First-principles data

polar orthorhombic HfO2 (Pca2_1), F-on-O substitution paired with a Ti-on-Hf substitution, charge -1, spin 1, on the O site with 3 Hf at a mean 2.10 Å, about C1 symmetry, nucleus: Hf with 7 O at 2.06 to 2.29 Å, 3.48 Å from the atom with the most spin by DD-PBE0 on HSE06 geometries (remark: hardly checked against measurements for such a metal; the electron may be partly the host's own; the isotropic part lacks core polarization) → A_iso(¹⁷⁷Hf) 2.79 MHz, axial part (A∥ − A_iso)/2 of the ¹⁷⁷Hf hyperfine tensor 0.12 MHz
Mo(C6H6)2 adspecies on the Si termination of tetragonal MoSi2(112) by r²SCAN+rVV10//rev-vdW-DF2 (remark: the same calculation in rev-vdW-DF2 missed its lab check on binding energies) → adsorption free energy in the harmonic approximation at 200 °C and 10 Pa 0.23 eV
cubic diamond (C), substitutional Co dopant, charge -2, spin 3/2, about Td symmetry, nucleus: Co with 4 C at 1.78 Å, part of the defect and with the most spin by PBEsol on HSE06 geometries → Voronoi spin population of the atom 1.581 electrons
hydroxylated hexagonal La2O3(0001), with 10.0 OH per nm², reaction O-TaCl4* + H2O → O-TaCl3(OH)* + HCl (co-reactant's ligand exchange; following O-H* + TaCl5 → O-TaCl4* + HCl; the grafted Ta is bonded to two O of the surface; one surface proton has also moved), 1.20 nm² cell by ωB97M-V//r²SCAN+rVV10 (remark: not checked against measurements) → reaction energy ΔE, separated reactants → separated products 0.26 eV, energy change from the separated reactants to the separated products, at the energetically preferred site found 0.16 eV, reaction energy from separated reactants to adsorbed products, before desorption -0.14 eV, energy of desorption of the gaseous product 0.40 eV
amorphous indium-zinc oxide (1:5 In:Zn), O atom (of a hydroxyl; neighbours Zn at 1.97 Å (which has 5 O), Zn at 2.05 Å (5 O), Zn at 2.09 Å (5 O); H at 0.969 Å; 0.97 Å from the defect) at interstitial H (charge +1; as a hydroxyl; nearest metals Zn at 2.4 Å, Zn at 2.5 Å, Zn at 2.5 Å, Zn at 2.6 Å and Zn at 2.6 Å), 1 eV broadening, energies calibrated against the measured ZnO peak by r²SCAN with a full core hole (remark: not checked against measurements; a learned potential made the glass; includes a lasting rearrangement of the glass) → X-ray absorption cross section at the single peak of the oxygen K edge 1.43 Mb
amorphous multicomponent oxide with In, Ga and Zn cations in a mole ratio of 3:2:1, O atom (bonded to 1 Ga and 2 Zn; 3.36 Å from the defect) at an O vacancy (charge 0; the missing O was bonded to 1 In and 2 Ga; nearest metals In at 1.7 Å, Ga at 1.8 Å, Ga at 2.6 Å, Ga at 3.1 Å and In at 3.8 Å) by LAK on r²SCAN geometries (remark: such values missed their lab check; a learned potential made the glass) → ¹⁷O quadrupolar coupling constant C_Q -4.49 MHz
gas-phase conversion of AlCl3 to Al(CH3S)Cl2 via protonolysis by CH3SH with release of HCl by collision-limit rate theory on r²SCAN-D4//ωB97X-D3(BJ) (remark: the same calculation in ωB97M-V missed its lab check on rates; no saddle was found, and the real rate may be far lower) → log10 of the upper-bound bimolecular rate constant in cm³/(molecule·s) at 100 °C (high-pressure limit) -16.1, log10 of the upper-bound bimolecular rate constant in cm³/(molecule·s) at 200 °C (high-pressure limit) -14.8, log10 of the upper-bound bimolecular rate constant in cm³/(molecule·s) at 300 °C (high-pressure limit) -13.9, log10 of the upper-bound bimolecular rate constant in cm³/(molecule·s) at 400 °C (high-pressure limit) -13.3
SiI3N(C(CH3)(NCH3))(CH3)* → Me-amd* + SiI3* step on NiSi(010) (Ni/Si termination, axes b < a < c), Me-amd: N,N'-dimethylacetamidinate by RPBE//rev-vdW-DF2 (remark: a lower, chelated state may have been missed; the path may rise further; may include a sideways shift of the top layer, which this method favours; only an estimate, as no saddle converged; further bonds break past the saddle) → transition-state energy relative to the adsorbed reactant 1.03 eV
diffusion of the interstitial F in bulk L12 Al3Sc by PBEsol (remark: not checked against measurements) → E_m 0.50 eV
reaction MoHCp(CO)3* + H* → MoH(CO)3* + CpH* on Mo(110) precovered with 11.4 H per nm², slab cell with a surface area of 1.75 nm² by RPBE//rev-vdW-DF2 (remark: the barrier may be far too high, as the path may not begin at the reactant's lowest pose; the path's real top is probably higher; only an estimate, as no saddle converged; the clean surface's cell may differ in width; the clean surface's value is doubtful) → change in apparent activation energy relative to the clean surface, both measured from the gas phase 0.89 eV
monoclinic (P21/c) ZrO2 with Y on 12.5% of the cation sites, Ge on 6.25% of the cation sites and compensating vacancies on 3.12% of the O sites, stress-free, one quasi-random Zr26Y4Ge2O62 cell by LDA (remark: not checked against measurements; the polar phase is strongly distorted) → total energy difference with respect to the polar Pca2_1 polymorph 0.8 meV per formula unit
4H-SiC (P63mc), Cl on C's site next to Ga on Si's site, 4H polytype, charge +1, spin 1/2, on the hexagonal site of C and the hexagonal site of Si, about Cs symmetry, nucleus: C with 4 Si at 1.88 to 1.90 Å, 4.39 Å from the atom with the most spin by r²SCAN on HSE06 geometries → Voronoi spin population of the atom 0.017 electrons
zinc-blende InP (F-43m), Si on In's site next to a vacancy of In, charge -1, spin 1/2, about C1 symmetry, nucleus: P with 4 In at 2.56 to 2.60 Å, 4.05 Å from the atom with the most spin by PBEsol on HSE06 geometries → Voronoi spin population of the atom 0.046 electrons
SiCl(CH3)3 + SiCl3 → Si(CH3)3 + SiCl4 (abstraction, gas phase) by transition-state theory with Eckart tunneling on ωB97M-V//ωB97X-D3(BJ) → decadic logarithm of the reaction rate constant in cm³ per molecule per second at 100 °C in the high-pressure limit -27.6, decadic logarithm of the reaction rate constant in cm³ per molecule per second at 200 °C in the high-pressure limit -24.9, decadic logarithm of the reaction rate constant in cm³ per molecule per second at 300 °C in the high-pressure limit -23.1, decadic logarithm of the reaction rate constant in cm³ per molecule per second at 400 °C in the high-pressure limit -21.8
amorphous In-Ga-Zn oxide (In:Ga:Zn = 1:1:2), O atom (bonded to 1 In and 2 Zn; 3.38 Å from the defect) at an O vacancy holding one H (charge -1; as H on metal; the missing O was bonded to 1 In and 3 Zn; nearest metals Zn at 1.7 Å, In at 1.8 Å, Zn at 2.2 Å, Zn at 2.5 Å and Zn at 3.5 Å) by r2SCAN (remark: not checked against measurements; a learned potential made the glass; it may ionize in a larger cell; metals trap two of the electrons, and in HSE06 such forms are almost never as stable as charge +1; without the cell's charged background, about 0.2 eV higher per unit of positive charge; with the core hole its sign may differ) → initial-state O 1s binding energy relative to the average for oxygen in the defect-free film -0.73 eV, defect-induced initial-state shift in the O 1s binding energy of the same atom -0.08 eV
amorphous Ga-Zn oxide (Ga:Zn = 1:2), O atom (bonded to 1 Ga and 2 Zn; 2.99 Å from the defect) at interstitial H (charge -1; as H on metal; nearest metals Ga at 1.6 Å, Ga at 2.4 Å, Zn at 3.0 Å, Zn at 3.2 Å and Zn at 3.3 Å) by r2SCAN (remark: such values missed their lab check; a learned potential made the glass; usually not the lowest form at this charge; includes a lasting rearrangement of the glass) → ¹⁷O quadrupolar coupling constant C_Q 5.06 MHz, asymmetry parameter η of the electric field gradient tensor 0.39
the aqueous oxidation of the Si-P bond of SiH2(OH)-PH2 (a cluster model of phosphorus-doped silicon) by H2SO5, 3 further explicit waters, etchant at 1 mol/L, its parts already together, multistep oxidation by ωB97M-V/SMD//B3LYP-D4 (remark: this method missed its lab check; B3LYP-D4 and ωB97M-V disagree, so the saddle may be misplaced) → ΔE‡_elec(gas) contribution to ΔG‡ (25 °C) 13.4 kJ mol⁻¹, implicit-solvent correction to the activation free energy at 25 °C 24.5 kJ mol⁻¹, zero-point component ΔE_ZPE of the Gibbs activation energy at 25 °C 1.1 kJ mol⁻¹, thermal enthalpy contribution to the Gibbs free energy of activation at 25 °C 0.5 kJ mol⁻¹, entropy term (-TΔS) of the free energy barrier at 25 °C 49.3 kJ mol⁻¹
adsorbate-free Cu(111), reaction NMe2* + H* → HNMe2 (ligand's removal by adsorbed hydrogen; following HNMe2 → NMe2* + H*), in-plane supercell area 0.88 nm² by transition-state theory on RPBE//r²SCAN+rVV10 (remark: not checked against measurements) → log10 of the rate coefficient in s⁻¹ for crossing the barrier from the path's starting point at 100 °C 4.2, log10 of the rate coefficient in s⁻¹ for crossing the barrier from the path's starting point at 200 °C 6.3, log10 of the rate coefficient in s⁻¹ for crossing the barrier from the path's starting point at 300 °C 7.7, log10 of the rate coefficient in s⁻¹ for crossing the barrier from the path's starting point at 400 °C 8.7
a 4-atom Sb cluster on Al(111), lowest form found, unreacted with the surface by RPBE (remark: the same calculation in r2SCAN+rVV10 missed its lab check) → binding energy per atom relative to isolated adatoms (positive = bound) -0.23 eV, energy cost of splitting off one atom as an isolated adatom -0.36 eV, E_bind per atom, free-atom reference (positive = stable) 2.62 eV, E_2 + E_2 − E_N (adsorbed clusters, N the total number of atoms) -0.20 eV
surface reaction SiH3Cl* → SiH2Cl* + H* on silicon-terminated NiSi2(111) precovered with 5.2 CH2CHCH2/nm², slab cell with a surface area of 1.15 nm² by harmonic transition-state theory on RPBE//rev-vdW-DF2 (remark: the surface itself rearranges; the layer has a lower arrangement that the search missed; the layer rearranges into a higher form than its reference, and a lower one may exist; the search may have missed a lower arrangement of the layer) → base-10 logarithm of the per-site reverse rate constant in s⁻¹ at 300 °C and unit coverages -4.8
H interstitial defect in amorphous Ga2O3, 180-atom model no. 6 by HSE06 (relaxed in HSE06) + transition-state theory with r²SCAN prefactors (remark: a learned potential made the glass; the activation energy is too high, to judge by measurements) → lg(D_0 / cm² s⁻¹), charge state +1, Arrhenius fit over 100–400 °C -1.6
stibnite Sb2S3 (Pnma), Cr on Sb's site, on the 4c site with 5 S neighbours at a mean 2.70 Å, with the pure elements as reservoirs by r²SCAN+rVV10 with HSE06 band edges (remark: not checked against measurements) → formation energy (E_F = E_g/2) -1.10 eV, equilibrium charge state for a mid-gap Fermi level 0.00 e
amorphous In-Ga-Zn oxide (In:Ga:Zn = 5:1:3), O atom (neighbours Ga at 1.88 Å (which has 3 O), In at 2.05 Å (5 O), In at 2.18 Å (6 O); 2.96 Å from the defect) at an O vacancy (charge 0; the missing O was bonded to 1 In, 1 Ga and 1 Zn; nearest metals Ga at 1.4 Å, Zn at 1.6 Å, In at 2.1 Å, Zn at 3.3 Å and Zn at 3.4 Å), 1 eV broadening, energy scale calibrated to ZnO's measured peak by r²SCAN with half a core hole (remark: such values missed their lab check; a learned potential made the glass) → O K-edge absorption onset at a cross section of 0.25 Mb 531.61 eV, intensity-weighted mean energy of the O K-edge absorption (528–548 eV) 538.36 eV, energy of the 1st of 2 peaks in the oxygen K-edge X-ray absorption spectrum 533.8 eV, O K-edge absorption peak energy (2nd of 2 peaks) 537.7 eV
ML HfSe2/ML Al2Se3 vdW heterostructure (Al2Se3 in the polar α-In2Se3 phase), (1×1)/(1×1) heterostructure, polar layer lattice-matched by strain, upon switching its polarization from away from to toward HfSe2 by r²SCAN+rVV10 (remark: not checked against measurements; rough, as the gap is nearly or fully closed) → energy change ΔE 0.45 meV/Å², ESP step change (top-side vacuum minus bottom-side vacuum) 3.834 V, change in valence band offset (HfSe2 VBM minus polar-layer VBM) -1.904 eV, change in ΔE_C (E_C of HfSe2 minus E_C of the polar layer) -1.789 eV, change in the atom-averaged electrostatic potential difference V(HfSe2) − V(polar layer) 1.886 V